At the r2SCAN level, a neutral vacancy on the germanium sublattice (V_Ge) (site 2 of 4) in monoclinic CGe₄Si₁₁ in Cm (periodic cell with 32 atoms) shows a density of states within about 0.4 eV of the Fermi level of 0.150 states/eV per atom. At the r2SCAN level, antiperovskite Cu4N in Pm-3m shows a density of states within about 0.4 eV of the Fermi level of 0.331 states/eV per atom. According to BEEF-vdW, a lithium dopant on a palladium site (Li_Pd) (site 2 of 3) in rhombohedral intermetallic Zr₃Pd₄ in R-3 (1 of 16 replaced) has a density of states within about 0.4 eV of the Fermi level of 0.882 states/eV per atom. At the HISS level, neutral magnesium on the copper site (Mg_Cu) in triclinic intermetallic MgCu₂Zn₁₀ in P-1 (periodic cell with 26 atoms) shows a density of states within about 0.4 eV of the Fermi level of 0.265 states/eV per atom. According to PBEsol, a neutral Ge vacancy (site 5 of 10) in Ge10Si5C in P1 (32-atom cell) (remark: doubtful: it relaxed to a cell whose proportions differ from the given one's by over 8%) has a density of states within about 0.4 eV of the Fermi level of 0.205 states/eV per atom. At the r2SCAN+SOC level, neutral rhodium on the gold site (Rh_Au) in tetragonal intermetallic NbRhAu in I4mm (periodic cell with 27 atoms) shows a density of states within about 0.4 eV of the Fermi level of 0.546 states/eV per atom. At the SG4 level, a tantalum dopant on a vanadium site (Ta_V) in cubic intermetallic ZrV₄Mo in F-43m (1 of 16 replaced) shows a density of states within about 0.4 eV of the Fermi level of 1.258 states/eV per atom. According to r2SCAN, Hf2Ta5NbC6 in Cm (close pair) has a density of states within about 0.4 eV of the Fermi level of 0.390 states/eV per atom and an interaction energy of the pair (negative for attraction) of 0.079 eV. According to PBEsol, CaMgCu in P31m has a density of states within about 0.4 eV of the Fermi level of 0.616 states/eV per atom. At the r2SCAN+SOC level, the neutral carbon self-interstitial (Cᵢ) in trigonal ordered Hf₀.₅Ti₁.₅AlC in P3m1 (periodic cell with 32 atoms) shows a density of states within about 0.4 eV of the Fermi level of 0.395 states/eV per atom. According to r2SCAN, a neutral vacancy on the germanium sublattice (V_Ge) (4-fold site) in tetragonal Sr₂Ni₄AlGe₃ (strontium nickel aluminum germanide) in P-4m2 (periodic cell with 30 atoms) has a density of states within about 0.4 eV of the Fermi level of 0.656 states/eV per atom. At the PBEsol+U level, an iron dopant on an iridium site (Fe_Ir) in tetragonal Ti₃IrO (titanium iridium oxide) in I4/mcm (1 of 8 replaced) shows a density of states within about 0.4 eV of the Fermi level of 0.652 states/eV per atom. At the r2SCAN+D3(BJ) level, neutral platinum on the scandium site (Pt_Sc) in tetragonal Sc₂Pt₃CuSi₄ (scandium platinum copper silicide) in P-4m2 (periodic cell with 40 atoms) shows a density of states within about 0.4 eV of the Fermi level of 0.373 states/eV per atom. At the HSE06 level, a copper dopant on a magnesium site (Cu_Mg) in cubic intermetallic MgZrPtPd in F-43m (1 of 8 replaced) shows a density of states within about 0.4 eV of the Fermi level of 0.487 states/eV per atom. At the r2SCAN level, an antimony dopant on a bismuth site (Sb_Bi) (site 1 of 2) in rhombohedral La₈SnBi₄Te₃ (lanthanum tin bismuth telluride) in R-3m (1 of 8 replaced) shows a density of states within about 0.4 eV of the Fermi level of 0.334 states/eV per atom. According to PBEsol, tetragonal ordered Hf₀.₅Ti₂.₅ZrO in I4/mmm has a density of states within about 0.4 eV of the Fermi level of 0.919 states/eV per atom and an energy of mixing from Hf3ZrO and Ti3ZrO in the Pm-3m structure of 12.90 meV/atom. According to r2SCAN+SOC, a magnesium dopant on a bismuth site (Mg_Bi) in orthorhombic intermetallic Sc₄ZrNi₂Bi in Fmmm (1 of 4 replaced) has a density of states within about 0.4 eV of the Fermi level of 1.002 states/eV per atom. According to PBEsol, orthorhombic Gd₂Co₂Pb₅Si (gadolinium cobalt lead silicide) in Amm2 has a density of states within about 0.4 eV of the Fermi level of 1.477 states/eV per atom, a spin polarisation near the Fermi level of -67.35 %, a shear modulus (Hill average) of 17.60 GPa, a Young's modulus (Hill average) of 48.83 GPa, a highest zone-centre vibration of the computed cell of 403.8 cm⁻¹ and a largest spin moment on one atom of 6.932 μB. At the PBEsol level, HfVMn4 in F-43m shows a density of states within about 0.4 eV of the Fermi level of 1.431 states/eV per atom, a spin polarisation near the Fermi level of 7.57 % and a largest spin moment on one atom of 0.560 μB. According to LDA, cubic intermetallic MnAl in Pm-3m has a density of states within about 0.4 eV of the Fermi level of 0.954 states/eV per atom, a spin polarisation near the Fermi level of -39.54 % and a largest spin moment on one atom of 3.005 μB. Experiment gives MnAl (τ, P4/mmm) an ordered moment of 1.94 μB (for Mn). According to r2SCAN, a neutral vacancy on the yttrium sublattice (V_Y) in tetragonal AsTeY in P4/nmm (periodic cell with 48 atoms) (remark: doubtful: the cells may differ in a second way, such as a distortion that only some of them made, so their differences needn't come from the stated change) has a density of states within about 0.4 eV of the Fermi level of 0.354 states/eV per atom. At the PBEsol level, a neutral vacancy on the indium sublattice (V_In) (site 1 of 4) in monoclinic intermetallic BaMg₄In₈ in C2/m (periodic cell with 26 atoms) shows a density of states within about 0.4 eV of the Fermi level of 0.430 states/eV per atom. According to PBEsol, Pb substituting for Si (site 1 of 8) in GeSi8C in R3m (1 in 32) has a density of states within about 0.4 eV of the Fermi level of 0.117 states/eV per atom. At the r2SCAN level, a lead dopant on a molybdenum site (Pb_Mo) in o-MAX AlC₂Mo₂Ti (1 of 16 replaced) shows a density of states within about 0.4 eV of the Fermi level of 0.448 states/eV per atom.